Simulation summary

1. Pd1 Si2 Ta2 (Immm): DFT-HSE06 density of states within about 0.4 eV of the Fermi level 0.229 states/eV per atom
2. Mo3 S6 Te2 Ti1 (P3m1): DFT-r2SCAN density of states within about 0.4 eV of the Fermi level 0.173 states/eV per atom